First-principles data

* tetragonal In6P2As3Sb (space group No. 115): PET-OMAD-S+D3(BJ) (machine-learned potential) V/N 27.3 Å³/atom
* trigonal ordered Mg0.25Zn0.75Se0.5Te0.5 (space group No. 156): PET-MAD-S 1.6 (machine-learned potential) (remark: without LO-TO splitting) ω_max(Γ) 323 cm⁻¹
* rhombohedral ordered Ga0.8Al0.2P0.6Sb0.4 (space group No. 160): DFT (LDA) E_f -0.26 eV per atom
* rhombohedral magnesium metastannate (MgSnO3) (space group No. 155): PET-OMAD-S (machine-learned potential) polycrystalline shear modulus in the Voigt-Reuss-Hill approximation 77.49 GPa, Young's modulus (Voigt–Reuss–Hill average) 199.1 GPa, c11 267.1 GPa, c12 113.2 GPa, c13 95.64 GPa, c33 247.1 GPa
* EuAl2GaSi (space group I4mm): hybrid DFT (HSE06) V/N 19.9 Å³/atom
* cubic Mo6AlSi (space group No. 200): DFT-PBEsol V/N 14.6 Å³/atom
* tau-MnAl (space group P4/mmm), +1% uniaxial strain along [100], other dimensions held: BEEF-vdW electronic density of states near the Fermi level (within about 0.2 eV) 0.551 states/eV per atom, mean Fermi speed 4.574 10⁵ m/s, spin polarisation near the Fermi level -41.68 %, largest on-site spin moment 2.401 μB, E(ε) − E(0) 1.084 meV per atom, uniaxial stress σ (positive in tension) 2.774 GPa; vs lab value: unstrained MnAl (τ, P4/mmm): ordered moment 1.94 μB (for Mn)
* Co2NiGe2 (space group R3m), +1.6% uniaxial strain along [11-20]: AM05 electronic density of states near the Fermi level (within about 0.2 eV) 0.518 states/eV per atom
* PdInSb (space group Fmmm): DFT-PBEsol bulk modulus B0 98 GPa
* tetragonal Sr2Zn2OSe2F2 (space group No. 139): TASK theoretical bandgap 3.57 eV
* B2 rhodium aluminide (space group No. 221), -1% biaxial strain in the (110) plane: CHGNet 0.3.0 (machine-learned potential) (remark: without LO-TO splitting) ω_max(Γ) 189 cm⁻¹
* monoclinic Ag6Ga (space group No. 12): DFT-PBEsol V/N 16.5 Å³/atom